- Pd4AuGaP in P4/mmm: DFT (r2SCAN) (remark: doubtful) mean density of states in a window of roughly ±0.2 eV centred on EF 0.365 states/eV per atom
- ordered ZrS0.5SeTe0.5 in Cm: rVV10 cell volume per atom 27.1 Å³/atom
- Mg2AlNbO6 in I4/m: DFT (PBEsol) (remark: without LO-TO splitting) top zone-centre optical mode 902 1/cm
- ordered Sr2PBr0.5I0.5 in R-3m: DFT (PBEsol) (remark: without LO-TO splitting) top zone-centre optical mode 266 1/cm